Calculations on Sc4PdGa [Cm] with r2SCAN yield a Pd atomic magnetic moment μ(Pd) of 0.05 Bohr magnetons.
Calculations on CoMn2O6 [Cmce] with r2SCAN+U+rVV10 yield an electron effective mass of 1.50 m_0.
With r2SCAN, we obtain for Ca3Pt2Au [Cmmm] a mean Bader atomic volume of calcium of 12.9 Å^3, a mean Bader atomic volume of platinum of 30.8 Å^3 and a mean Bader atomic volume of gold of 30.0 Å^3.
With r2SCAN, we obtain for BaZnGa3 [I4mm] a theoretical Eg of 0.00 eV.